According to HISS, amorphous InGaZnO4 (quenching rate = 3 K/ps) containing one interstitial O2 molecule (void-adjacent site where it sits as triplet O2 in charge state 0, neither O bonded to a metal) (remark: a learned potential made the glass; not checked against measurements, and a related check on crystals missed; one site in one model) has a trap depth E_c − E_t (0/2-) of 1.00 eV, a trap depth E_c − E_t (0/-) of 0.79 eV and a trap depth E_c − E_t (-/2-) of 1.20 eV.